First-principles data

We ran PBE on MgCdAl4S8 [F-43m] and found that its m_e* is 0.45 m₀.